{"formula": "borosilicate glass B-O scission by H2PO4⁻ (aqueous, cluster model BF2-OSi(OH)3)", "case": "explicit solvation by 3 further H2O, 1 mol dm⁻³ etchant, by an associative mechanism", "xc": "ωB97M-V/SMD//B3LYP-D4", "remark": "this method missed its lab check; rough, as its top isn't a saddle", "gas-phase electronic part of the Gibbs energy barrier at 25 °C [kJ/mol]": 9.4, "continuum solvation part of the Gibbs energy barrier at 25 °C [kJ/mol]": 70.2, "zero-point part of the Gibbs energy barrier at 25 °C [kJ/mol]": -4.0, "thermal enthalpy part of the Gibbs energy barrier at 25 °C [kJ/mol]": 1.9, "entropic (-TΔS) part of the Gibbs energy barrier at 25 °C [kJ/mol]": -5.2}
{"formula": "Si–Si bond cleavage in the silicon cluster model SiH(SiH3)(OH)-SiH3 by HF and H3O⁺ in aqueous solution", "case": "with 3 extra water molecules treated explicitly, 1 mol L⁻¹ preassembled etchant, via an associative pathway", "xc": "ωB97M-V/SMD//B3LYP-D4", "remark": "this method missed its lab check", "gas-phase electronic part of the Gibbs energy barrier at 25 °C [kJ/mol]": 152.2, "continuum solvation part of the Gibbs energy barrier at 25 °C [kJ/mol]": -112.4, "zero-point part of the Gibbs energy barrier at 25 °C [kJ/mol]": 13.1, "thermal enthalpy part of the Gibbs energy barrier at 25 °C [kJ/mol]": -0.8, "entropic (-TΔS) part of the Gibbs energy barrier at 25 °C [kJ/mol]": 56.2}